r²SCAN on r²SCAN+rVV10 geometries run on bare Ru(0001), C atom (bonded to H and 2 C, and to 2 Ru of the surface; one of 3 alike) of intact adsorbed Mo(C6H6)2, coverage 0.99 per nm² (remark: partly dissociated, with a bond stretched by over 18%; at best metastable, as a reacted form is lower) finished: Q_Bader of C (ground state) = -0.17 e, Bader charge of C with the core hole (hole charge included) = -1.18 e, increase in the adsorbate's Bader electron population with the core hole (an overestimate of the charge transfer) = 0.90
r²SCAN on r²SCAN+rVV10 geometries run on α-cristobalite SiO₂(101) slab with single (Q3) silanols at a coverage of 4.9 nm⁻², C atom (in C12H29HfO4; bonded to H, O and 2 C; C-O 1.46 Å, C-C 1.51 to 1.52 Å) of reacted Hf(OiPr)4 (turned into C12H29HfO4 (with H from the slab, on O)), adsorption density 0.61 nm⁻² (remark: other products may be lower) finished: Q_Bader of C (ground state) = 0.48 e, Bader charge of C with the core hole (hole charge included) = -0.58 e, increase in the adsorbate's Bader electron population with the core hole (an overestimate of the charge transfer) = 0.07
r2SCAN run on 4H-SiC, B–B defect pair (B(Si)–B(Si)), 4H host, defect of charge 0 at the Si site having 4 C atoms between 1.89 and 1.90 Å away finished: Bader charge on a single C atom at 4.0 Å from the defect centre = -2.71 e, Bader charge on a single Si atom at 4.4 Å from the defect centre = 2.69 e, Bader charge on a single C atom at 6.1 Å from the defect centre = -2.69 e
r²SCAN on r²SCAN+rVV10 geometries run on amorphous HfO2 with 6.7 OH per nm², C atom (bonded to 2 H, C and S) of intact adsorbed HexSH, coverage 0.84 per nm² (remark: one small patch, and a learned potential made the glass) finished: Q_Bader of C (ground state) = -0.05 e, Bader charge of C with the core hole (hole charge included) = -1.08 e, increase in the adsorbate's Bader electron population with the core hole (an overestimate of the charge transfer) = 0.14
r²SCAN on r²SCAN+rVV10 geometries run on am-Al₂O₃ with a surface F concentration of 7.2 at./nm², C atom (bonded to 3 H and In; one of 2 alike) of intact adsorbed InMe3, adsorption density 0.90 nm⁻² (remark: one small patch, and a learned potential made the glass; the surface is metastable, as it has a lower form; at best metastable, as a reacted form is lower; a bond of the surface opens) finished: Q_Bader of C (ground state) = -0.39 e, Bader charge of C with the core hole (hole charge included) = -1.20 e, increase in the adsorbate's Bader electron population with the core hole (an overestimate of the charge transfer) = 0.07, spread of initial-state C 1s binding-energy shifts over like sites (maximum minus minimum) = 0.20 eV
r²SCAN on r²SCAN+rVV10 geometries run on 0.5 ML O(3-fold hollow)/Mo(110)-(2×1), C atom (bonded to 2 H and 2 C; C-C 1.52 to 1.53 Å) of intact adsorbed HexSH, adsorption density 0.89 nm⁻² (remark: at best metastable, as a reacted form is lower; the hole is probably overscreened in this small cell) finished: Bader charge of C with the core hole (hole charge included) = -1.05 e, increase in the adsorbate's Bader electron population with the core hole (an overestimate of the charge transfer) = 0.46